With SOGGA, we obtain for orthorhombic FeMnPtAu5 [Pmm2, No. 25] a DOS within ~0.2 eV of E_F of 0.670 states/eV per atom, a spin polarisation near the Fermi level of -55.62 % and a highest spin magnetic moment among all atomic sites of 3.744 Bohr magnetons. With DFT (r2SCAN), we obtain for monoclinic VRe [P21/m, No. 11] a DOS within ~0.2 eV of E_F of 0.528 states/eV per atom, a Fermi velocity averaged over the Fermi surface of 5.581 10⁵ m/s and a ΔE relative to Imma of 58.35 meV atom⁻¹. With BLYP, we obtain for tetragonal TiPt4Al3 [P4/mmm, No. 123] a DOS within ~0.2 eV of E_F of 0.477 states/eV per atom. With DFT-PBEsol, we obtain for tetragonal Rh3Pd5 [I-4m2, No. 119] a DOS within ~0.2 eV of E_F of 1.930 states/eV per atom. Calculations on tetragonal Mn2CuCoSe4 [P-42m, No. 111] with DFT (r2SCAN) (remark: doubtful: it relaxed to a cell whose proportions differ from the given one's by over 8%) yield a DOS within ~0.2 eV of E_F of 0.372 states/eV per atom, a spin polarisation near the Fermi level of 95.87 % and a highest spin magnetic moment among all atomic sites of 4.304 Bohr magnetons. With DFT (r2SCAN), we obtain for monoclinic Ti2W5 [C2/m, No. 12] a DOS within ~0.2 eV of E_F of 0.776 states/eV per atom. Calculations on orthorhombic Ti3V2Hf3 [Immm, No. 71] (at a pressure of 8 GPa) with WC yield a DOS within ~0.2 eV of E_F of 1.715 states/eV per atom. With hybrid DFT (HSE06), we obtain for monoclinic HgPb2SnTe4 [P2/m, No. 10] a DOS within ~0.2 eV of E_F of 0.148 states/eV per atom. Calculations on cubic Hg3SnS4 [Pm-3m, No. 221] (keeping the Pb3SnS4 lattice) with DFT-PBEsol yield a DOS within ~0.2 eV of E_F of 0.244 states/eV per atom. With OFR2, we obtain for rhombohedral Ca3BiO6 [R-3, No. 148] a DOS within ~0.2 eV of E_F of 1.275 states/eV per atom. With DFT (r2SCAN), we obtain for rhombohedral Hf5C3P2 [R-3m, No. 166] a DOS within ~0.2 eV of E_F of 0.276 states/eV per atom. With hybrid DFT (HSE06), we obtain for hexagonal Fe6AlGe [P-6m2, No. 187] (AFM, alternating (0001) planes) a DOS within ~0.2 eV of E_F of 0.354 states/eV per atom, a spin polarisation near the Fermi level of 22.13 % and a highest spin magnetic moment among all atomic sites of 2.931 Bohr magnetons. With DFT (r2SCAN), we obtain for tetragonal RuCuAl4 [P4/mmm, No. 123] (under biaxial strain of +2.25% in the (001) plane, other dimensions fixed) a DOS within ~0.2 eV of E_F of 0.439 states/eV per atom, an energy relative to the unstrained structure of 12.05 meV atom⁻¹ and a half-trace of the in-plane stress tensor (compression negative) of 5.042 GPa. With optB88-vdW, we obtain for NiCuAl4 [P3m1] (-2% biaxial strain in the (10-10) plane) a DOS within ~0.2 eV of E_F of 0.334 states/eV per atom. With DFT (LDA), we obtain for tetragonal PdCu8 [I4/mmm, No. 139] (+2.4% [001] uniaxial strain) (remark: doubtful: the k-mesh, or the interpolation on it, may be too coarse) a DOS within ~0.2 eV of E_F of 0.276 states/eV per atom. Calculations on V4N [Pm-3m] (-1% biaxial strain in the (110) plane) with hybrid DFT (HSE06) yield a DOS within ~0.2 eV of E_F of 0.545 states/eV per atom, an energy relative to the unstrained structure of -11.36 meV atom⁻¹ and a half-trace of the in-plane stress tensor (compression negative) of 6.010 GPa.